DFT results

When trigonal Mg₂Al₂Se₅ in P3̄m1, no. 164 (shear strain of +1.5% between the [11̄00] and [0001] directions) is calculated with HSE06+D3, the calculated E_gap is 2.2 eV.
We ran B3PW91 on rhombohedral perovskite potassium niobium oxide and found that its calculated E_gap is 3.7 eV.
When triclinic CaGaAlSe₃Te in P1, no. 1 is calculated with HSE06 hybrid DFT, the calculated E_gap is 3.0 eV.
When monoclinic Hf₂CoGe in P2₁/m, no. 11 is calculated with HISS, the calculated E_gap is 0.0 eV.
When Ge8H24N6NiO4 in P-1 is calculated with PBEsol+DMFT, the calculated E_gap is 1.9 eV.
When chalcopyrite CuBSe₂ ((001) biaxial strain, ε = -1.5%) is calculated with DFT (PBEsol), the calculated E_gap is 1.5 eV.
We ran HSEsol+SOC on tetragonal La₂InO₂ in I4/mmm, no. 139 and found that its calculated E_gap is 0.0 eV.
We ran HSE06 hybrid DFT on tetragonal Ti₁₂Cu₃Ni in I4/mmm, no. 139 and found that its calculated E_gap is 0.0 eV.
We ran HSE06@PBE on cubic NaBaSnNbO₆ in F4̄3m, no. 216 and found that its calculated E_gap is 5.3 eV.
When tetragonal CaMnSb₂ in P4/nmm, no. 129 ((001) biaxial strain, ε = +3%) is calculated with r2SCAN meta-GGA, the calculated E_gap is 0.0 eV.
We ran HSE06 hybrid DFT on trigonal Hg₃Zn₅S₆Te₂ in P3m1, no. 156 (uniaxially strained by -0.5% along [0001]) and found that its calculated E_gap is 0.6 eV.
We ran r2SCAN meta-GGA on Ti6CO2 in P-31m and found that its calculated E_gap is 0.0 eV.